With CCSD(T)//ωB97X-D3(BJ), we obtain for the gas-phase dissociative ionization e⁻ + SiCpCl2 → SiCl2 + Cp⁺ + 2 e⁻ (remark: not checked against measurements) a thermochemical threshold energy at 0 K of 9.69 eV.
With B2GP-PLYP-D3(BJ)//ωB97X-D3(BJ), we obtain for electron-impact ion-pair formation from gas-phase Fe(CO)3(NH3) producing Fe(CO)3⁻ and NH3⁺ (remark: not checked against measurements; spin-contaminated; a ground state's spin is unsure) a thermochemical threshold energy at 0 K of 9.42 eV.
Calculations on the PH(SH)⁻ + H dissociation channel of electron attachment to an isolated PH2(SH) molecule with CCSD(T)//ωB97X-D3(BJ) (remark: not checked against measurements) yield a thermochemical threshold energy at 0 K of 1.86 eV.
With ωB97M-V//ωB97X-D3(BJ), we obtain for the gas-phase dissociative ionization e⁻ + GaF2(OH) → GaF2⁺ + OH + 2 e⁻ (remark: not checked against measurements) a thermochemical threshold energy at 0 K of 13.43 eV.